DFT results

With DFT-HSE06, we obtain for a regular Si-Si bond with added 2 H near the interface of SiO2 on Si(001) (model 2) (1.9 Å into the Si from interface 1) (remark: one site in one model; the defect moves or rebonds away from this site; not checked against measurements) a binding energy (positive if bound) relative to 2 separate atoms of interstitial H 7.0 Å into the Si (Fermi level at the VBM of Si) of 1.75 eV, a binding energy (positive if bound) relative to 2 separate atoms of interstitial H 7.0 Å into the Si (Fermi level at mid-gap of Si) of 2.88 eV and a binding energy (positive if bound) relative to 2 separate atoms of interstitial H 7.0 Å into the Si (Fermi level at the CBM of Si) of 2.56 eV.